Computed values

[r²SCAN] Y2SnN (R-3m): light transmittance τ_v of a 10 nm layer = 31 %
[HSE06] CuY₃O₆ (P1̄), Cu interstitial (Cuᵢ) (remark: further charges may be stable): (2+/+) thermodynamic transition level above the valence band edge = 0.79 eV, (2+/+) thermodynamic transition level below the conduction band edge = 1.46 eV
[r2SCAN+rVV10 with HSE06 band edges] R3̄m GeSb₂Te₄(0001) on a Pbca ZnAs(001) substrate: valence band offset E_v(GeSb₂Te₄) − E_v(ZnAs) = -0.05 eV, conduction band offset E_c(GeSb₂Te₄) − E_c(ZnAs) = -0.83 eV
[r2SCAN+rVV10] Au(001)/KBr(001) (rock salt structure) interface: separation between the metal and substrate slabs = 3.01 Å
[r2SCAN+SOC] Ca₃SrSi₂ (Pmc2₁) (remark: The undoped crystal's own electrons and holes change the coefficient by 10 μV/K or more up to 10¹⁸ per cm³ at 600 K and up to 10¹⁹ at 900 K, and the second set's often at heavier doping and lower temperature too. Those values, of which some even have their sign reversed, hang on the gap, and on giving electrons and holes the same relaxation time. r2SCAN usually makes a gap too narrow. HSE06 gives these bands a gap of 0.81 eV): intrinsic Seebeck coefficient along the c axis at 300 K = 593 uV/K
[DD-RSH-CAM] SnHgAg₂Se₃S (Cm), missing S atom (v_S) (remark: further charges may be stable): (2+/0) thermodynamic transition level above the valence band edge = 0.31 eV, (2+/0) thermodynamic transition level below the conduction band edge = 0.45 eV
[r²SCAN] yttrium metaphosphate (C222₁): root-mean-square displacement of Y along one axis at 298 K = 0.073 Å, root-mean-square displacement of P along one axis at 298 K = 0.076 Å, root-mean-square displacement of O along one axis at 298 K = 0.110 Å
[r²SCAN] Sn₄RhNiLa₂ (Amm2): modulus of elasticity in shear = 32.0 GPa, Young's modulus = 85.2 GPa, negative ratio of transverse to axial strain = 0.33, A_U = 0.57
[HSE06+SOC] CuHg2GaTe4 (I-42m), holes: highest power factor normalised by the relaxation time at 300 K with a Seebeck coefficient of magnitude no less than 100 microvolts per K = 4.6 ×10¹⁰ W/(m K² s)
[r2SCAN with HSE06 band edges] PtLa₂BaO₅ (P4/mbm), La-on-Ba antisite (La_Ba): (0/-) thermodynamic transition level above the valence band edge = 3.03 eV, (0/-) thermodynamic transition level below the conduction band edge = 0.64 eV
[r2SCAN+SOC] Bi₂Sr₄S (Cmce) (remark: The undoped crystal's own electrons and holes change the coefficient by 10 μV/K or more up to 10¹⁸ per cm³ at 900 K, and the second set's often at heavier doping and lower temperature too. Those values hang on the gap, and on giving electrons and holes the same relaxation time. r2SCAN usually makes a gap too narrow. HSE06 gives these bands a gap of 0.62 eV): undoped Seebeck coefficient at 300 K in the density-of-states scattering model = -989 uV/K
[r2SCAN+SOC] Fe₅MnZr₆ (Immm): m_L(Mn) with spins along the c direction = -0.004 Bohr magnetons, orbital magnetic moment of manganese with spins along the a axis = -0.005 Bohr magnetons
[r²SCAN] SnIr₂Mg (P4/mmm): electric field gradient V_zz at Ir = -10.4 ×10²¹ V/m², EFG asymmetry parameter η at the Ir site = 0.00
[r²SCAN] Al₂ScCON (R3̄m): electron polaron mass = 2.5 m₀
[r2SCAN+rVV10 shifted to the HSE06 gap] RaK₂Br₆ (P1̄): constringence = 5.9
[r²SCAN] LiNa₃P₂O₇ (C222₁), at 300 K: cutoff frequency for 50% of the phonon heat transport in 100 nm grains = 77 1/cm
[r2SCAN+rVV10 with HSE06 band edges] R3̄ Y₆WO₁₂(112̄0) on a Pbca PdSe₂(001) substrate (remark: this method missed its lab check): conduction band offset E_c(Y₆WO₁₂) − E_c(PdSe₂) = 3.28 eV
[HSE06+SOC] barium cerate (Imma), conduction-band electrons (remark: The electrons are so heavy that they may hop rather than move in bands, which the calculation assumes): absolute Seebeck coefficient S(T = 600 K) at doping level N = 1e+18 cm⁻³ = -849 uV/K, absolute Seebeck coefficient S(T = 600 K) at doping level N = 1e+19 cm⁻³ = -651 uV/K, absolute Seebeck coefficient S(T = 600 K) at doping level N = 1e+20 cm⁻³ = -452 uV/K, absolute Seebeck coefficient S(T = 600 K) at doping level N = 1e+21 cm⁻³ = -255 uV/K
[HSE06+SOC] HgCd4S5 (R3m), holes: maximum S²σ/τ at 300 K = 6.3 ×10¹⁰ W/(m K² s), maximum S²σ/τ at 600 K = 14 ×10¹⁰ W/(m K² s), maximum S²σ/τ at 900 K = 27 ×10¹⁰ W/(m K² s)
[HSE06] K3Cu2MnCl9 (P-3m1): calculated E_g = 0.55 eV
[r2SCAN shifted to the HSE06 gap] KTlRhF6 (P312): index of refraction n for 589 nm light = 0.56
[r2SCAN+SOC] Ti2In5 (P4/mbm): MAE/V = -0.073 MJ/m³, E_MAE = -0.035 meV per magnetic atom
[r²SCAN] melt-quenched amorphous FeZrB (atomic ratio Fe:Zr:B = 61:15:24) (remark: a learned potential made the glass; the density missed its lab check): mean coordination by solid-angle shells = 11.840, mean bond length by solid-angle shells = 2.55 Å
[r2SCAN+SOC] CaRuO4 (I41/amd): MAE/V = 0.43 MJ/m³, E_MAE = 0.24 meV per magnetic atom
[r2SCAN shifted to the HSE06 gap] BiCs₃F₇ (Cm): Δn (long-wavelength limit) = 0.057, refractive-index anisotropy at 589 nm = 0.032, energy at which direct absorption first reaches 1 per micrometre = 1.48 eV
[r2SCAN+rVV10] C11H20AuClN4O (P-1), 197Au Mössbauer spectrum: Au quadrupole splitting = -10.65 mm/s, electric field gradient V_zz at Au = -100 ×10²¹ V/m², EFG asymmetry parameter η at the Au site = 0.12
[r2SCAN+SOC] GdRbTe₄ (P4/nbm): orbital magnetic moment of tellurium with spins along [110] = 0.001 Bohr magnetons, orbital magnetic moment of tellurium with spins along [1 1̄ 0] = 0.004 Bohr magnetons
[r²SCAN] PtY₂Si₂ (P4/mbm): EFG asymmetry parameter η at the Y site = 0.54, electric field gradient V_zz at Pt = -17.0 ×10²¹ V/m², EFG asymmetry parameter η at the Pt site = 0.00, EFG asymmetry parameter η at the Si site = 0.37
[r²SCAN] Hf3IrAl3Si2 (P-62m): EFG asymmetry parameter η at the Hf site = 0.09, electric field gradient V_zz at Ir = -2.76 ×10²¹ V/m², EFG asymmetry parameter η at the Ir site = 0.00
[r2SCAN+rVV10 shifted to the HSE06 gap] RbSe₃S (P1̄): energy at which direct absorption first reaches 10 per micrometre = 1.13 eV
[r2SCAN with HSE06 band edges] Nb₂BaO₄ (Pbcm), F-for-O substitution (F_O), site 4d at 0.49 0.85 0.25: (+/-) thermodynamic transition level above the valence band edge = 0.32 eV, (+/-) thermodynamic transition level below the conduction band edge = 1.14 eV
[r²SCAN] dizirconium carbide (P3̄m1): EFG asymmetry parameter η at the Zr site = 0.00, EFG asymmetry parameter η at the C site = 0.00